MgHfPt6 (P4/mmm, #123) | r2SCAN | bulk resistivity times mean free path along the axis where the product is largest 13.8 ×10⁻¹⁶ Ω m²
Y4AuS2 (Cmcm, #63) | r2SCAN | bulk resistivity times mean free path along the axis where the product is largest 54.2 ×10⁻¹⁶ Ω m²
YMgPd4Zn2 (R-3m, #166) | r2SCAN | bulk resistivity times mean free path along the axis where the product is largest 16.7 ×10⁻¹⁶ Ω m²
CoPd2 (C2/m) | r2SCAN | bulk resistivity times mean free path along the axis where the product is largest 15.1 ×10⁻¹⁶ Ω m² | transport spin polarization 48 %
FePdIrO6 (P-31c, #163) | r2SCAN+U | bulk resistivity times mean free path along the axis where the product is largest 57.8 ×10⁻¹⁶ Ω m² | transport spin polarization 97 %
CaNi2Al3 (P6/mmm) | r2SCAN | bulk resistivity times mean free path along the axis where the product is largest 22.2 ×10⁻¹⁶ Ω m²
CaNiAsN (P4/nmm) | r2SCAN | bulk resistivity times mean free path along the axis where the product is largest 411 ×10⁻¹⁶ Ω m²
Eu2V2O7 (C2/m, #12) | r2SCAN | bulk resistivity times mean free path along the axis where the product is largest 488 ×10⁻¹⁶ Ω m² | transport spin polarization 100 %